Formula  System  Functional  Remark  Thermodynamic threshold (T = 0 K) [eV]
dissociative attachment process e + MoH$_6$ → H + MoH$_5$⁻ in the gas phase  -  r2SCAN-D4//ωB97X-D3(BJ)  not checked against measurements  1.06
gas-phase ion-pair formation e⁻ + WF6(NHMe2) → WF6⁻ + HNMe2⁺ + e⁻  -  ωB97M-V//ωB97X-D3(BJ)  not checked against measurements  5.67
gas-phase electron-impact dissociative ionization e + BCl$_3$(AsH$_3$) → BCl$_3$⁺ + AsH$_3$ + 2e  -  PBE0-D3(BJ)//ωB97X-D3(BJ)  not checked against measurements  11.29
gas-phase ion-pair formation e⁻ + Si(nBu)F3 → SiF3⁻ + nBu⁺ (rearranged) + e⁻  -  r2SCAN-D4//ωB97X-D3(BJ)  not checked against measurements  8.82
gas-phase ion-pair formation e⁻ + SnH3(NHtBu) → SnH2(NHtBu)⁺ + H⁻ + e⁻  -  r2SCAN-D4//ωB97X-D3(BJ)  not checked against measurements  8.83
gas-phase dissociative electron attachment e⁻ + Hf(MeCp)2 → Hf(MeCp)⁻ + MeCp  -  B2GP-PLYP-D3(BJ)//ωB97X-D3(BJ)  not checked against measurements; a ground state's spin is unsure; spin-contaminated  4.45
the gas-phase ion-pair formation e⁻ + SiFBr2 → SiFBr⁺ + Br⁻ + e⁻  -  r2SCAN-D4//ωB97X-D3(BJ)  not checked against measurements  8.69
gas-phase dissociative ionization e⁻ + ZnCl(dmae) → ZnCl⁺ + dmae + 2 e⁻  dmae: 2-dimethylaminoethoxo  PBE0-D3(BJ)//ωB97X-D3(BJ)  not checked against measurements  12.94